Computed values

| Crystal | Symmetry | Method | Theoretical bandgap energy [eV] |
|---|---|---|---|
| Tl2Pt2O7 | Fd-3m | HSE06 | 1.93 |
| monoclinic SbAsF₈ | No. 11 | HSE06 | 5.45 |
| rhombohedral intermetallic Y₁₆Mg₃Rh₄Al | No. 160 | r2SCAN | 0.00 |
| Tl3Pu2HfSe6 | C2/m | r²SCAN+rVV10 | 0.00 |
| BiSc4N3 | P63/mmc | HSE06 | 0.00 |
| Li2CaThTe4 | P2/m | HSE06 | 1.51 |
| monoclinic Rb₂PaPo₃ | No. 12 | HSE06 | 2.44 |
| tetragonal PbPa₂NpO₈ (lead protactinium neptunium oxide) | No. 119 | HSE06 | 1.91 |
| trigonal InGe₂SbTe₅ | No. 156 | HSE06 | 0.00 |
| Ba2ZnOsO6 | Fm-3m | HSE06 | 0.82 |
| monoclinic LiIrF₅ (lithium iridium fluoride) | No. 15 | r2SCAN | 0.70 |
| tetragonal MgRh₂Si₂ (magnesium rhodium silicide) | No. 139 | HSE06 | 0.00 |
| beta-calcium metasilicate | No. 2 | HSE06 | 6.66 |
| Ca3InN | Pm-3m | r2SCAN | 0.00 |
| triclinic NaGdCl₄ (sodium gadolinium chloride) | No. 2 | HSE06 | 5.77 |
| Y8PtSe4S3 | R-3m | HSE06 | 0.00 |